Computed values

Crystal, Case, Method, Remark, Highest harmonic wavenumber of H [cm-1], Bader charge of H [e]
an O vacancy holding one H in amorphous In-Ga oxide (In:Ga = 1:5), "charge +1, with H bonded to Ga at 1.53 Å, and 2.23 Å from the nearest O", DFT-r2SCAN, a learned potential made the glass; this method's wavenumbers just missed their lab check, 2084, -0.36
O-site H (H_O) in a low-density amorphous InGaZnO4 model (5.24 g/cm³), "q = +1, H–Ga = 1.67 Å, H–Zn = 1.89 Å, nearest O at 2.70 Å from H", DFT-r2SCAN, a learned potential made the glass; this method's wavenumbers just missed their lab check, 1492, -0.47
interstitial H in amorphous In2O3, "charge -1, with H bonded to In at 1.79 Å, In at 1.86 Å, and 2.31 Å from the nearest O", DFT-r2SCAN, a learned potential made the glass; this method's wavenumbers just missed their lab check, 1839, -0.44
an O vacancy holding one H in amorphous In-Ga oxide (In:Ga = 1:1), "charge -1, with H bonded to Ga at 1.64 Å, In at 1.91 Å, and 2.29 Å from the nearest O", DFT-r2SCAN, a learned potential made the glass; this method's wavenumbers just missed their lab check, 1811, -0.49